Calculations on Ta substituting for Hf near the a-HfO2/a-SiO2 interface (site in the amorphous HfO2 film, 0.1 Å off interface 2, CN = 7 (O)) with HSE06 (remark: one site in one model) yield a net spin moment (charge state -3) of 2 μB, a length of the Ta atom's shortest bond, to O (charge state -3) of 2.110 Å, an intrinsic atomic orbital (IAO) charge of the Ta atom (charge state -3) of 1.10 e and a largest Hirshfeld spin of one atom, on Ta (charge state -3) of 1.44 μB.
With HSE06, we obtain for Si3≡C• + NH2 near the polar-face SiO2/4H-SiC interface (1.0 Å into the 4H-SiC from its (000-1) carbon-face interface with SiO2 (interface 2)) (remark: one site in one model; the defect moves or rebonds away from this site; its depth differs with its charge) a net spin moment (charge state +2) of 0.00 μB.
Calculations on a complex of one nitrogen vacancy and 2 fluorine atoms near the interface of SiO2 on the polar surfaces of Al0.25Ga0.75N (1.3 Å from interface 1 on the Al0.25Ga0.75N side, metal-face Al0.25Ga0.75N(0001) in contact with SiO2) with HSE06 (remark: one site in one model; its depth differs with its charge) yield a net spin moment (charge state -1) of 0.00 μB.
Calculations on a V_N–F complex near the Si3N4/polar GaN interface (Ga-face (0001) GaN/a-Si3N4 interface 1, 5.1 Å into the Si3N4) with HSE06 (remark: one site in one model) yield a net spin moment (charge state +1) of 1 μB, a length of the F atom's shortest bond, to Si (charge state +1) of 1.614 Å, an intrinsic atomic orbital (IAO) charge of the F atom (charge state +1) of -0.54 e and a largest Hirshfeld spin of one atom, on Si (charge state +1) of 0.36 μB.